We ran r2SCAN+rVV10 on LaSnSe (space group I4/mmm) and found that its mean Bader basin volume (La) is 22.3 Å³, its mean Bader basin volume (Sn) is 30.9 Å³ and its mean Bader basin volume (Se) is 31.4 Å³. We ran r2SCAN+rVV10 on Dy2Te5O13 (space group P-1) and found that its electrons per atom (filled shells, O 2p) is 5.0 and its band centre from the valence band top (filled shells, O 2p) is -2.67 eV. When Y2Ir4Ga3Ge (space group P-4m2) is calculated with DFT-r2SCAN, the colour CIELAB (L*) is 78, the colour CIELAB (a*) is 2, the colour CIELAB (b*) is 1 and the colour CIELAB (C*) is 2. When YPd7 (space group Fm-3m) is calculated with DFT-r2SCAN, the plasma frequency is 4.32 eV, the rms Fermi velocity is 3.57 ×10⁵ m/s and the resistivity times mean free path is 11.6 ×10⁻¹⁶ Ω m². When CsMnHP3O10 (space group C2) is calculated with r2SCAN+U, the electrons per atom (filled shells, P 3p) is 1.1, the band centre from the valence band top (filled shells, P 3p) is -6.14 eV, the electrons per atom (filled shells, O 2p) is 5.0 and the band centre from the valence band top (filled shells, O 2p) is -3.65 eV. We ran DFT-r2SCAN on ErPd2Si2 (space group I4/mmm) and found that its resistivity times mean free path along worst axis is 14.5 ×10⁻¹⁶ Ω m². We ran DFT-r2SCAN on CdO (space group P63/mmc) and found that its electrons per atom (filled shells, Cd 4d) is 9.9, its band centre from the valence band top (filled shells, Cd 4d) is -6.61 eV, its electrons per atom (filled shells, O 2p) is 5.3 and its band centre from the valence band top (filled shells, O 2p) is -2.05 eV. We ran DFT-r2SCAN on Na2Hf(PO4)2 (space group P-3) and found that its electron mass (in the ab plane) is 2.5 m_e and its electron mass (along c) is 3.3 m_e. We ran DFT-r2SCAN on Ti3FePd2Al3 (space group P-62m) and found that its reflectance (450 nm) is 49 %, its reflectance (550 nm) is 52 %, its reflectance (633 nm) is 53 % and its reflectance (650 nm) is 53 %. When La5Ni2 (space group C2/c) is calculated with DFT-r2SCAN, the formation energy is -0.19 eV/atom. We ran DFT-r2SCAN on PrFeSi (space group P4/nmm) and found that its mean Bader basin volume (Pr) is 23.5 Å³, its mean Bader basin volume (Fe) is 13.7 Å³ and its mean Bader basin volume (Si) is 23.0 Å³. We ran DFT-r2SCAN on Ru2ZnSb (space group Fm-3m) and found that its states at the Fermi level per eV per atom of its element (Ru 4d) is 0.43, its states at the Fermi level per eV per atom of its element (Zn 3d) is 0.017, its states at the Fermi level per eV per atom of its element (Sb 5s) is 0.043 and its states at the Fermi level per eV per atom of its element (Sb 5p) is 0.11. We ran DFT-r2SCAN on Cu3Ag (space group C2/m) and found that its nearest neighbours (Cu–Cu) is 2.48 Å and its nearest neighbours (Cu–Ag) is 2.65 Å. When Hf4ZnGeC2 (space group P-6m2) is calculated with DFT-r2SCAN, the electrons per atom (filled shells, Hf 5d) is 3.0, the band centre from the Fermi level (filled shells, Hf 5d) is -2.90 eV, the electrons per atom (filled shells, Zn 3d) is 9.9, the band centre from the Fermi level (filled shells, Zn 3d) is -6.86 eV, the electrons per atom (filled shells, Ge 4s) is 1.4 and the band centre from the Fermi level (filled shells, Ge 4s) is -8.79 eV. We ran r2SCAN+rVV10 on TiTaSe4 (space group P2/m) and found that its colour CIELAB (L*) is 63, its colour CIELAB (a*) is 13, its colour CIELAB (b*) is 16 and its colour CIELAB (C*) is 21. We ran DFT-r2SCAN on V4Ru5Zn (space group P4/mmm) and found that its unscreened plasma energy of free electrons is 3.82 eV, its least unscreened plasma energy over polarisations is 1.74 eV, its lowest plasmon is 12.29 eV, its sunlight absorbed by an opaque piece is 38 %, its daylight through a 10 nm film is 9 % and its width of hyperbolic range is 0.00 eV. We ran DFT-r2SCAN on Sc2ZrCu3 (space group Cmmm) and found that its electrons per atom (filled shells, Sc 3d) is 1.9, its band centre from the Fermi level (filled shells, Sc 3d) is -1.94 eV, its electrons per atom (filled shells, Zr 4d) is 3.3, its band centre from the Fermi level (filled shells, Zr 4d) is -2.02 eV, its electrons per atom (filled shells, Cu 3d) is 9.7 and its band centre from the Fermi level (filled shells, Cu 3d) is -3.39 eV. When ScTaPt2 (space group Amm2) is calculated with DFT-r2SCAN, the electrons per atom (filled shells, Sc 3d) is 1.9, the band centre from the Fermi level (filled shells, Sc 3d) is -2.83 eV, the electrons per atom (filled shells, Ta 5d) is 4.0, the band centre from the Fermi level (filled shells, Ta 5d) is -2.72 eV, the electrons per atom (filled shells, Pt 5d) is 8.9 and the band centre from the Fermi level (filled shells, Pt 5d) is -4.18 eV. When Bi3In5S12 (space group C2/m) is calculated with DFT-r2SCAN, the distance to the next valence band is 0.02 eV. We ran r2SCAN+U on Mg14TiVO16 (space group Pmmm) and found that its largest spin moment within a sphere is 2.18 μB. We ran r2SCAN+rVV10 on gallium antimonide (GaSb) (space group R-3m) and found that its shear modulus is 32.7 GPa, its Young's modulus is 81.4 GPa, its Poisson ratio is 0.25, its density is 5.55 g/cm³, its hydrostatic bulk modulus is 53.7 GPa and its universal anisotropy index is 0.42. In the lab, GaSb (F-43m) shows a shear modulus of 34 GPa (polycrystal, 298 K) and a density of 5.61 g/cm³ (300 K). In the lab, GaSb (cubic, F-43m) shows a Young's modulus of 76 GPa (298 K) and a bulk modulus of 56.35 GPa (298 K). In the lab, GaSb (zincblende, F-43m) shows a Poisson's ratio of 0.31. When LuYO3 (space group C2) is calculated with DFT-r2SCAN, the elastic constant (C44) is 78.6 GPa, the elastic constant (C55) is 58.9 GPa, the elastic constant (C66) is 78.6 GPa, the elastic constant (C15) is 0.3 GPa, the elastic constant (C25) is 0.0 GPa and the elastic constant (C35) is 0.2 GPa. We ran r2SCAN+rVV10 on K3Ag3Nb2S8 (space group C2/c) and found that its mean Bader charge (K) is 0.85 e, its mean Bader charge (Ag) is 0.34 e, its mean Bader charge (Nb) is 1.85 e and its mean Bader charge (S) is -0.91 e. When SmGa2 (space group P6/mmm) is calculated with DFT-r2SCAN, the resistivity times mean free path along worst axis is 18.6 ×10⁻¹⁶ Ω m². When K4PH (space group C2/c) is calculated with r2SCAN+rVV10, the distance to the next valence band is 0.00 eV. When NiCu5 (space group Cm) is calculated with DFT-r2SCAN, the mean interband ε2 from 800 to 2500 nm is 31. We ran DFT-r2SCAN on PtCu14Zn (space group Amm2) and found that its mean Bader basin volume (Pt) is 17.6 Å³, its mean Bader basin volume (Cu) is 11.5 Å³ and its mean Bader basin volume (Zn) is 11.0 Å³. When YAlWO6 (space group P-31c) is calculated with DFT-r2SCAN, the volume is 11.8 Å³/atom. We ran r2SCAN+rVV10 on CaY5Te6 (space group C2/m) and found that its shear modulus is 28.5 GPa, its Young's modulus is 74.4 GPa, its Poisson ratio is 0.31, its density is 5.92 g/cm³, its hydrostatic bulk modulus is 63.7 GPa and its universal anisotropy index is 4.4. We ran DFT-r2SCAN on Y3ZrIr4 (space group P4/mmm) and found that its absorption of a small sphere in water (400 to 700 nm) is 20 μm²/μm³ and its absorption of a small sphere in water (700 to 1350 nm) is 5.2 μm²/μm³. We ran r2SCAN+rVV10 on TlScI4 (space group C2/m) and found that its volume is 39.8 Å³/atom. We ran DFT-r2SCAN on NbRhIr2 (space group P4/mmm) and found that its shear modulus is 199 GPa, its Young's modulus is 494 GPa, its Poisson ratio is 0.24, its density is 16.4 g/cm³, its hydrostatic bulk modulus is 317 GPa and its universal anisotropy index is 0.27.